Calculated properties

[DFT-r2SCAN] (001) Gd5Ru2 surface (C2/c), outermost layer GdRu, subsurface Gd: outer atoms move out from slab middle (Gd) = -0.07 Å, outer atoms move out from slab middle (Ru) = -0.34 Å
[DFT-r2SCAN] (111) PdIn surface (Pm-3m), outermost layer half a layer of Pd, subsurface In: outer atoms move out from slab middle (Pd) = -0.41 Å
[r2SCAN+rVV10] (0001) Bi3SbTe6 surface (R-3m), outermost layer 4 Te, subsurface Bi3Sb: outer atoms move out from slab middle (Te) = 0.00 Å
[DFT-r2SCAN] (110) fcc elemental silver surface, outermost layer Ag, subsurface Ag: outer atoms move out from slab middle (Ag) = -0.10 Å
[DFT-r2SCAN] Sc4Pd2AuZn (R-3m), (10-11) surface, ending in half a plane of Zn over Sc: outer atoms move out from slab middle (Zn) = -0.09 Å
[DFT-r2SCAN] YCuS2 (P212121), (010) surface, ending in S over S: outer atoms move out from slab middle (S) = 0.06 Å
[DFT-r2SCAN] (001) monobasic lead sulfate surface (C2/m), outermost layer O, subsurface S: outer atoms move out from slab middle (O) = -0.21 Å
[DFT-r2SCAN] (100) Li2EuGeS4 surface (I-42m), outermost layer 2 S, subsurface Li2EuGe: outer atoms move out from slab middle (S) = 0.09 Å
[DFT-r2SCAN] (001) lanthanum niobate surface (I41/a), outermost layer 2 O, subsurface LaNb: outer atoms move out from slab middle (O) = -0.13 Å
[r2SCAN+rVV10] Tl4Nb2S11 (P-1), (110) surface, ending in TlS3 over Tl: outer atoms move out from slab middle (Tl) = -0.17 Å, outer atoms move out from slab middle (S) = 0.02 Å
[DFT-r2SCAN] (011) La3Cu2Sn2 surface (Immm), outermost layer half a layer of La, subsurface Sn: outer atoms move out from slab middle (La) = -0.45 Å
[r2SCAN+rVV10] (010) CdZn2Se3 surface (Cc), outermost layer CdZnSe, subsurface Se: outer atoms move out from slab middle (Cd) = -0.47 Å, outer atoms move out from slab middle (Zn) = -0.53 Å, outer atoms move out from slab middle (Se) = 0.15 Å